Sc2Au4ZnIn (#166) | r2SCAN | scandium 3d occupation number per atom 2.0 | E_F-referenced center of mass of the occupied Sc 3d partial DOS -2.60 eV | gold 5d occupation number per atom 9.6 | E_F-referenced center of mass of the occupied Au 5d partial DOS -5.06 eV | zinc 3d occupation number per atom 10 | E_F-referenced center of mass of the occupied Zn 3d partial DOS -7.57 eV
Ba2IrGaN (#123) | r²SCAN+rVV10 | gallium 4p occupation number per atom 2.4 | E_F-referenced center of mass of the occupied Ga 4p partial DOS -0.99 eV | nitrogen 2p occupation number per atom 4.2 | E_F-referenced center of mass of the occupied N 2p partial DOS -4.77 eV
La6NiAg2 (#14) | r2SCAN | lanthanum 5d occupation number per atom 2.2 | E_F-referenced center of mass of the occupied La 5d partial DOS -1.28 eV | lanthanum 4f occupation number per atom 0.1 | E_F-referenced center of mass of the occupied La 4f partial DOS -1.20 eV | nickel 3d occupation number per atom 8.8 | E_F-referenced center of mass of the occupied Ni 3d partial DOS -2.53 eV
K2CaRhO4 (#10) | r2SCAN | potassium 3p occupation number per atom 5.9 | E_F-referenced center of mass of the occupied K 3p partial DOS -13.84 eV | rhodium 4d occupation number per atom 7.1 | E_F-referenced center of mass of the occupied Rh 4d partial DOS -3.25 eV | oxygen 2p occupation number per atom 5.1 | E_F-referenced center of mass of the occupied O 2p partial DOS -3.00 eV